First-principles data

## GaIrRhTi in I4̄m2
HSE06 hybrid DFT results
calculated band-gap energy: 0.00 eV

## Cl₂GaI in P1̄, P = 0.5 GPa
MS-B86bl results
calculated band-gap energy: 3.53 eV

## AlInPSb in R3m, -2.4% (0001) biaxial strain
r2SCAN meta-GGA results
calculated band-gap energy: 0.00 eV

## AuGaHf₄N₂ in P6̄m2
DFT (PBEsol) results
calculated band-gap energy: 0.00 eV